With MACE-MPA-0 (machine-learned potential), we obtain for WMnCo₂P₂ (tungsten manganese cobalt phosphide) (Pmn2₁) a volume of 11.6 Å³/atom.